Simulation summary

formula & symmetry & case & method & remark & result \\
\hline
rhenium (Re) & P6$_3$/mmc & N trapped at a vacancy, N next to 5 Re & r2SCAN & not checked against measurements & binding energy of interstitial nitrogen to the vacancy excluding ZPE (positive for attraction) 0.98 eV; E$_{bind}$(N_i–vacancy) incl. ZPE (attraction positive) 0.98 eV \\
[Ag(C$_2$H$_3$O$_2$)(H$_2$O)$_2$] = [Ag(C$_2$H$_3$O$_2$)(OH)]⁻ + H$_2$O + H⁺ in water & - & ligand, in any protonation state: acetate & LC-ωPBE-D3(BJ)/SMD//B3LYP-D4 with no outer waters and a literature proton hydration energy & the same calculation in ωB97M-V/SMD missed its lab check; the method's mean absolute error on like measurements is 4.1 log units & acidity constant pK_a at 25 °C 11.4 \\
pristine Pt(111) & - & In atom (in CH3In; bonded to C, and to 3 Pt of the surface) of reacted InMe3 (split into CH3In (on Pt) and 2 × CH3 (on Pt)), coverage 0.94 per nm² & r2SCAN+rVV10 & other products may be lower & d(In–C) 2.14 Å; minimum adsorbate–substrate bond length d(In–Pt) 2.63 Å; maximum bond length r$_{max}$(In–Pt_surf) 2.68 Å; vertical distance above the highest heavy atom of the adsorbate-free surface 2.1 Å \\
monoclinic zirconium oxide & - & complex of an O self-interstitial and a Si-on-Zr substitution ($\mathrm{O_{i}}$–$\mathrm{Si_{Zr}}$), charge +1, spin 1/2, about C1 symmetry, nucleus: O with 1 Si at 1.78 Å and 2 Zr at 2.10 to 2.22 Å, 2.3 Å from the atom with the most spin & PBEsol on HSE06 geometries & - & isotropic part of the ¹⁷O hyperfine tensor -11.3 MHz; anisotropic part b of the ¹⁷O hyperfine interaction (A∥ = a$_{iso}$ + 2b) -18.0 MHz; e²qQ/h for ¹⁷O -2.52 MHz; Voronoi atomic spin population ρ 0.113 electrons \\
SiH3Cl adsorbed on Si-terminated MnP-type RhSi(011) (axes b < a < c) precovered with 4.4 CH2CHCH2 per nm² & - & 1.58 nm² cell & RPBE//rev-vdW-DF2 & the same calculation in rev-vdW-DF2 missed its lab check on clean surfaces; an adsorbed state may be short-lived; it binds differently on the clean surface & adsorption energy relative to that on the clean surface (positive = destabilized) 0.04 eV \\
the gas-phase addition WOCl4 + HCOOH → W(HCOO)(OH)Cl4 & - & - & transition-state theory with Eckart tunneling on r2SCAN-D4//ωB97X-D3(BJ) & not checked against measurements; may be far slower at low pressure & log10(k$_∞$/cm³ molecule⁻¹ s⁻¹) at 100 °C -19.0; log10(k$_∞$/cm³ molecule⁻¹ s⁻¹) at 200 °C -18.0; log10(k$_∞$/cm³ molecule⁻¹ s⁻¹) at 300 °C -17.2; log10(k$_∞$/cm³ molecule⁻¹ s⁻¹) at 400 °C -16.7 \\
α-cristobalite SiO$_2$(101) surface with 4.9 single silanol groups/nm² & - & reaction O-H* + GaCl3 → O-GaCl2* + HCl (first ligand exchange), 1.63 nm² cell & HSE06-D3(BJ)//r2SCAN+rVV10 with a ωB97M-V cluster correction & not checked against measurements & reactant E$_{ad}$ (negative for exothermic adsorption) -1.34 eV; final-state energy with the by-product desorbed, referenced to the isolated reactants -0.61 eV; reaction energy from isolated reactants to adsorbed products (before desorption) -0.95 eV; ΔE$_{des}$ (gaseous product) 0.34 eV \\
Si(100)-(2×1), with one F on each dimer atom & - & N atom (in H8NSi3; bonded to 3 Si) of reacted trisilylamine (split into FH8NSi3 (with F from the slab, with no bond to the surface) and H (on Si)), coverage 0.85 per nm² & HSE06 ΔSCF on r2SCAN+rVV10 geometries & not checked against measurements; other products may be lower & XPS chemical shift of N 1s vs. N bonded to 3 Si in SiH$_3$(NSi$_2$H$_6$)(g) -0.14 eV \\